Calculated properties

We ran DFT (r2SCAN) on CuMg14Sb (P-6m2) and found that its ε_2 at 0.5 eV excluding the intraband (Drude) term is 139, its ε_2 at 0.75 eV excluding the intraband (Drude) term is 113, its ε_2 at 1 eV excluding the intraband (Drude) term is 81, its ε_2 at 1.25 eV excluding the intraband (Drude) term is 55, its ε_2 at 1.5 eV excluding the intraband (Drude) term is 36 and its ε_2 at 2 eV excluding the intraband (Drude) term is 17.